Simulation summary

PBEsol+U gives a (110)-oriented GaNi2SbZr2 surface [I-42d] (10.5 Å thick film) (remark: doubtful: it includes the strain energy of another functional's geometry) a specific surface energy of 1.99 J/m^2.
DFT (r2SCAN) gives a (110)-oriented TiV3 surface [Cmcm] (9.9 Å thick film) a specific surface energy of 2.35 J/m^2.
DFT (PBEsol) gives the (110) surface of Ti4Co5Ag [P4/mmm] (8.4 Å film) a specific surface energy of 2.04 J/m^2.
DFT (PBEsol) gives a (110)-oriented Ba2NaO6Ru surface [Fm-3m] (5.8 Å thick film) a specific surface energy of 0.59 J/m^2.